Computed values

[DFT (r2SCAN)] Mg₄IrPt₃ (P4/mmm): EFG tensor eigenvalue V_zz for Mg = -0.33 ×10²¹ V/m², electric field gradient asymmetry η at the magnesium nucleus = 0.78, size of the Mg NMR quadrupolar coupling C_Q = 1.58 MHz, highest nuclear quadrupole resonance frequency of magnesium = 0.434 MHz
[r²SCAN+rVV10] C₂HCl₅ (P2₁/c): EFG tensor eigenvalue V_zz for H = 2.60 ×10²¹ V/m², electric field gradient asymmetry η at the hydrogen nucleus = 0.00, size of the H NMR quadrupolar coupling C_Q = 0.180 MHz, highest nuclear quadrupole resonance frequency of hydrogen = 0.135 MHz
[DFT (r2SCAN)] Cd₆TiO₈ (Fm-3m): EFG tensor eigenvalue V_zz for Cd = 5.28 ×10²¹ V/m², electric field gradient asymmetry η at the cadmium nucleus = 0.72, EFG tensor eigenvalue V_zz for Ti = 0.00 ×10²¹ V/m²
[DFT (r2SCAN)] BaSrAu₂ (Amm2): EFG tensor eigenvalue V_zz for Ba = -1.42 ×10²¹ V/m², electric field gradient asymmetry η at the barium nucleus = 0.68, size of the Ba NMR quadrupolar coupling C_Q = 8.11 MHz, highest nuclear quadrupole resonance frequency of barium = 4.36 MHz, EFG tensor eigenvalue V_zz for Sr = 2.00 ×10²¹ V/m², electric field gradient asymmetry η at the strontium nucleus = 0.24
[DFT (r2SCAN)] Li₃Tl₂RhO₆ (C2/m): EFG tensor eigenvalue V_zz for Tl = 16.5 ×10²¹ V/m², electric field gradient asymmetry η at the thallium nucleus = 0.22, EFG tensor eigenvalue V_zz for Rh = -1.02 ×10²¹ V/m², electric field gradient asymmetry η at the rhodium nucleus = 0.93
[r²SCAN+rVV10] Rb₂Ce₂CdSe₆ (C2/m): EFG tensor eigenvalue V_zz for Cd = -2.26 ×10²¹ V/m², electric field gradient asymmetry η at the cadmium nucleus = 0.66
[DFT (r2SCAN)] La₂Pd₅Sn (I4mm): EFG tensor eigenvalue V_zz for La = 5.14 ×10²¹ V/m², electric field gradient asymmetry η at the lanthanum nucleus = 0.65, size of the La NMR quadrupolar coupling C_Q = 25.6 MHz, highest nuclear quadrupole resonance frequency of lanthanum = 5.24 MHz, EFG tensor eigenvalue V_zz for Sn = 5.52 ×10²¹ V/m², electric field gradient asymmetry η at the tin nucleus = 0.00
[DFT (r2SCAN)] K₂RhTe₃O₁₂ (R-3m): EFG tensor eigenvalue V_zz for Te = -19.9 ×10²¹ V/m², electric field gradient asymmetry η at the tellurium nucleus = 0.10